DFT results

Task: estimate the r²SCAN ΔSCF on r²SCAN+rVV10 geometries result for a surface W atom (bonded to 10 W, and to O of the adsorbate; 0.1 Å above the adsorbate-free surface's top heavy atom) beside reacted CoCp(CO)2 (split into C6H5CoO (on W) and CO (on W)) on uncovered (110) face of tungsten (adsorption density 0.88 nm⁻²) (remark: its lab check passed, but had no case like this; other products may be lower).
Answer: W 4f7/2 XPS peak position on a Fermi-referenced binding-energy scale calibrated with one measured line 31.40 eV, W 4f7/2 relative binding energy (substrate line set to zero) 0.01 eV, W 4f7/2 core-level shift excluding final-state screening, relative to the same line of the substrate 0.20 eV and final-state relaxation term in BE(W 4f7/2) − BE(substrate W 4f7/2) -0.19 eV

Task: estimate the PBEsol ΔSCF on r²SCAN+rVV10 geometries result for a W atom (bonded to 6 F, and to O of the surface) of intact adsorbed WF6 on amorphous Al₂O₃ bearing 7.2 fluorine atoms per square nanometer (adsorption density 0.90 nm⁻²) (remark: its lab check passed, but had no case like this; one small patch, and a learned potential made the glass; the surface is metastable, as it has a lower form; its calibration, in a metal, may not carry over; a bond of the surface opens; less sure, as electrons probably drifted into a level that the hole pulls down; functionals disagree widely; less sure for a transition metal in a compound).
Answer: W 4f7/2 XPS peak position on a binding-energy scale zeroed at the adsorbate-free surface's vacuum level and calibrated with one measured line 43.90 eV

Task: estimate the PBEsol ΔSCF on r²SCAN+rVV10 geometries result for a W atom (in C4O4W; bonded to 4 C and O, and to 2 Mo of the surface) of the adsorbed product of the step W(CO)5* → W(CO)4* + CO* (earlier: W(CO)6 dissociates at its bond to CO) on uncovered (110) face of molybdenum (adsorption density 0.89 nm⁻²) (remark: its lab check passed, but had no case like this; its calibration, in a metal, may not carry over; the product may have lower forms; less sure for a transition metal in a compound).
Answer: W 4f7/2 XPS peak position on a Fermi-referenced binding-energy scale calibrated with one measured line 31.60 eV

Task: estimate the r²SCAN ΔSCF on r²SCAN+rVV10 geometries result for a surface W atom (bonded to 6 O; 1.7 Å below the surface's top heavy atom; one of 4 alike) of clean monoclinic WO₃(001) slab (remark: its lab check passed, but had no case like this; its calibration, in a metal, may not carry over; less sure, as electrons probably drifted into a level that the hole pulls down; functionals disagree widely; less sure for a transition metal in a compound).
Answer: W 4f7/2 XPS binding energy on the vacuum scale with single-line experimental calibration 41.74 eV